DFT results

Crystal; System; Theory; Remark; Shortest bond from adsorbate Nb to surface Si [Å]; Shortest bond from adsorbate Cl to surface Si [Å]; Longest Nb-Cl bond length within the adsorbate [Å]
NbCl5 adsorbed on Si-terminated NbSi2(10-12) precovered with 13.7 Si per nm²; 1.53 nm² cell; rev-vdW-DF2; "a ligand has nearly left the adsorbed molecule; the layer has a lower arrangement that the search missed"; 2.72; 2.21; 2.93